Ag2Co3Sn (C2/m) by PBEsol -> mean distance from the Sn site to its 12 nearest neighbours 2.862 Å